First-principles data

Y$_2$SbSe (No. 166)
functional: DFT (r2SCAN)
calculated VBM–CBM gap: 0.00 eV